DFT results

## vanadium(V) oxide (C2/m)
r²SCAN+rVV10 results
net spin moment: 0.00 Bohr magnetons per atom

## Mn7Ni5Al4 (P-43m)
r²SCAN results
net spin moment: 0.39 Bohr magnetons per atom

## Al₂Ti₂S₇ (P-3m1)
vdW-DF3-opt2 results
net spin moment: 0.00 Bohr magnetons per atom

## LiSr₂ReO₆ (I4/m)
r²SCAN results
net spin moment: 0.00 Bohr magnetons per atom

## Ba2ZnTaO6 (Fm-3m)
r²SCAN results
net spin moment: 0.10 Bohr magnetons per atom

## Ca₂CuGa₂P₃ (P-6m2)
r²SCAN results
net spin moment: 0.00 Bohr magnetons per atom

## Zr3O3N2 (Cmcm)
r²SCAN results
net spin moment: 0.00 Bohr magnetons per atom

## KBa₃InAs₂Te₂ (P2/m)
r²SCAN+rVV10 results
net spin moment: 0.00 Bohr magnetons per atom

## Ba2PF (R-3m)
r²SCAN results
net spin moment: 0.00 Bohr magnetons per atom

## Cd6Si2As5Cl5 (C2)
r²SCAN+rVV10 results
net spin moment: 0.00 Bohr magnetons per atom

## CdBe₃Se₄ (P2₁)
HSEsol results
net spin moment: 0.00 Bohr magnetons per atom

## Zr3PbSnC2 (P2/m)
r²SCAN results
net spin moment: 0.00 Bohr magnetons per atom

## BeSnF₄ (R3)
r²SCAN+rVV10 results
net spin moment: 0.00 Bohr magnetons per atom

## Sc₅Bi₄Te (I4/m)
r²SCAN+rVV10 results
net spin moment: 0.00 Bohr magnetons per atom

## barium hexafluorotitanate (R-3m)
r²SCAN results
net spin moment: 0.00 Bohr magnetons per atom

## Ta5AlC6 (C2/m)
r²SCAN results
net spin moment: 0.00 Bohr magnetons per atom

## Ta₁₃W₆Pb (P4/mmm)
r²SCAN+rVV10 results
net spin moment: 0.00 Bohr magnetons per atom

## Sc₃HfN (R-3m)
r²SCAN results
remark: the magnetic order is undecided
net spin moment: 0.00 Bohr magnetons per atom

## LiZnBe₂AlS₅ (Cmc2₁)
r²SCAN+rVV10 results
net spin moment: 0.00 Bohr magnetons per atom

## CaTi₈O₆ (P2/m)
r²SCAN results
net spin moment: 0.00 Bohr magnetons per atom

## CsC₇Bi₃ (P-6)
r²SCAN+rVV10 results
net spin moment: 0.00 Bohr magnetons per atom

## RhPt₄Ga₂ (Ibam)
r²SCAN results
net spin moment: 0.00 Bohr magnetons per atom

## gallium sesquisulfide (I4₁/amd)
r²SCAN results
net spin moment: 0.00 Bohr magnetons per atom

## gallium orthoarsenate (I4₁md)
r²SCAN results
net spin moment: 0.00 Bohr magnetons per atom